rVV10 run on zirconium vanadium tin selenide (ZrV2SnSe8) in P2/m, Hf dopant on a vanadium site (site 1 of 2), site fraction 1/4 finished: density of states within about 0.4 eV of the Fermi level = 0.498 states/eV per atom, spin polarisation near the Fermi level = 53.15 %, net spin moment of the cell = 2.771 μB, largest spin moment on one atom = 1.344 μB
HSE run on platinum gallium silicide (PtGaSi), (101) thin film, with a thickness of about 10 Å, orientation given in the ordered crystal's own axes finished: work function = 4.85 eV
GGA-PBEsol run on (010)-oriented orthorhombic Cu2GeSe3 surface in Imm2, 11.7 Å slab finished: density of states within about 0.2 eV of the Fermi level = 0.132 states/eV per atom
BEEF-vdW run on AgInSeTe in R3m, I dopant on a Te site, site fraction 1/7 finished: density of states within about 0.4 eV of the Fermi level = 0.235 states/eV per atom